## the gas-phase reaction GaCl2(NiPr2) → GaHCl2 + iPrN=CMe2
ωB97M-V//PBE0-D3(BJ) results
remark: not checked against measurements
reaction enthalpy change, ΔH_rxn (298 K): 104.4 kJ/mol
ΔG (298 K, 1 bar): 47 kJ/mol
ΔG (500 K, 1 bar): 6 kJ/mol
ΔG (700 K, 1 bar): -35 kJ/mol

## gas-phase ligand exchange Rh(hfac)(CO)2 + Al(CH3)3 → Rh(CH3)(CO)2 + Al(hfac)(CH3)2, hfac: hexafluoroacetylacetonate
r²SCAN-D4//ωB97X-D3(BJ) results
remark: not checked against measurements
enthalpy change from reactants to products at 298 K: -34.8 kJ/mol

## gas-phase reaction Ge(NEtMe)4 + H2S → Ge(NEtMe)3(SH) + HNEtMe
PBE0-D3(BJ) results
remark: not checked against measurements
reaction enthalpy change, ΔH_rxn (298 K): -37.7 kJ/mol
reaction entropy at 298 K and 1 bar: 53 J/(mol K)

## the gas-phase reaction MoCl5 + SiH(OSiH3)3 → MoHCl4 + SiCl(OSiH3)3, second reactant: a molecular model of a hydride; surface modeled: silica
PW6B95-D3(BJ)//ωB97X-D3(BJ) results
remark: not checked against measurements
enthalpy change from reactants to products at 298 K: -40.8 kJ/mol

## the gas-phase reaction Pt(MeCp)Me3 + SiH4 → Pt(MeCp)HMe2 + SiH3Me
ωB97M(2)//PBE0-D3(BJ) results
remark: not checked against measurements
reaction enthalpy change, ΔH_rxn (298 K): -49.5 kJ/mol

## gas-phase silylation reaction NbCl5 + SiH4 → Nb(SiH3)Cl4 + HCl
PW6B95-D3(BJ)//ωB97X-D3(BJ) results
remark: not checked against measurements
enthalpy change from reactants to products at 298 K: 91.0 kJ/mol

## gas-phase reaction TiBr4 + HI → TiBr3I + HBr
ωB97M-V//ωB97X-D3(BJ) results
remark: this method missed its lab check on transition metals' reaction enthalpies
enthalpy change from reactants to products at 298 K: 13.1 kJ/mol
reaction free energy ΔG at 100 °C and 1 bar: 9.7 kJ/mol
reaction free energy ΔG at 200 °C and 1 bar: 8.9 kJ/mol
reaction free energy ΔG at 300 °C and 1 bar: 8.1 kJ/mol
reaction free energy ΔG at 400 °C and 1 bar: 7.4 kJ/mol

## abstraction reaction SiH3N(CH3)2 + CH3 → SiH2N(CH3)2 + CH4 in the gas phase
r²SCAN-D4//ωB97X-D3(BJ) results
enthalpy change from reactants to products at 298 K: -67.2 kJ/mol

## the gas-phase reaction CH3CHCHN(CH3)CH3 → CH3N(CH3)CHCHCH2 + H
ωB97M-V//PBE0-D3(BJ) in PySCF results
remark: not checked against measurements
molar enthalpy of reaction at 298 K: 351.9 kJ/mol

## the gas-phase reaction TiH(NEtMe)3 → Ti(NEtMe)2 + HNEtMe
CCSD(T)//PBE0-D3(BJ) results
remark: not checked against measurements
reaction enthalpy change, ΔH_rxn (298 K): 271.2 kJ/mol

## gas-phase reaction NH3 + cyclo[NHSiH2NHSiH2] → NH2SiH2NHSiH2NH2, second reactant: a molecular model of a silazane ring of two Si; surface modeled: silicon nitride
PBE0-D3(BJ)//ωB97X-D3(BJ) results
remark: not checked against measurements; a structure keeps a stray imaginary mode
enthalpy change from reactants to products at 298 K: -87.8 kJ/mol

## exchange reaction NbI5(g) + AlH(CH3)2(g) → NbHI4(g) + Al(CH3)2I(g)
CCSD(T)//ωB97X-D3(BJ) results
remark: not checked against measurements
enthalpy change from reactants to products at 298 K: -76.0 kJ/mol

## gas-phase reaction AlBr2I → AlBrI + Br
RPBE//PBE0-D3(BJ) results
remark: not checked against measurements
molar enthalpy of reaction at 298 K: 359.0 kJ/mol

## gas-phase reaction Cu(iPr-amd) → Cu + iPr-amd, iPr-amd: N,N'-diisopropylacetamidinate
r²SCAN+rVV10//PBE0-D3(BJ) results
remark: not checked against measurements
molar enthalpy of reaction at 298 K: 262.7 kJ/mol

## gas-phase reaction AlH2(CH3) → AlH + CH4
rev-vdW-DF2//PBE0-D3(BJ) results
remark: not checked against measurements
molar enthalpy of reaction at 298 K: 103.7 kJ/mol

## gas-phase protolysis CoCp2 + HI → CoCpI + CpH
ωB97M-V//ωB97X-D3(BJ) results
remark: this method missed its lab check on transition metals' reaction enthalpies
enthalpy change from reactants to products at 298 K: -25.3 kJ/mol
reaction free energy ΔG at 100 °C and 1 bar: -44.7 kJ/mol
reaction free energy ΔG at 200 °C and 1 bar: -49.4 kJ/mol
reaction free energy ΔG at 300 °C and 1 bar: -53.7 kJ/mol
reaction free energy ΔG at 400 °C and 1 bar: -57.9 kJ/mol